r2SCAN gives the (111) facet of RuPtAl2 in P4/mmm (remark: on (111), nearest to Ru) a final-state energy for H2 dissociation onto adjacent sites (r2SCAN) of -1.39 eV.